{"formula": "orthorhombic Cu₃Ni₃Sn₂", "sg": "Fmmm", "xc": "vdW-DF-cx", "remark": "doubtful: it includes the strain energy of another functional's geometry", "energy of mixing from Ni3Sn and Cu3Sn in the Pm-3m structure [meV/atom]": -1.308}